DFT results

intermetallic ZrPt₂Cu (I4/mmm, No. 139), fixed TiPt₂Cu cell; DFT (r2SCAN); D(E) averaged from about 0.2 eV below to about 0.2 eV above EF 0.336 states/eV per atom; ⟨vF⟩ 6.181 10⁵ m/s; ħω_p (directional average) 5.193 eV; intraband plasma frequency ωp (E ∥ ab) 4.302 eV; free-carrier plasma energy in the c direction 6.625 eV; orientation-averaged ρλ product 12.86 10⁻¹⁶ Ω m²